- near-interfacial V_O defect with one S atom added, a-SiO2 on a-InGaZnO4, model #2, in the amorphous InGaZnO4, 1.3 Å away from interface 2: r²SCAN (remark: one site in one model; a lower structure may be missing; not checked against measurements) energy released on binding a free S atom, with the Fermi level at the conduction-band minimum of amorphous InGaZnO4 3.64 eV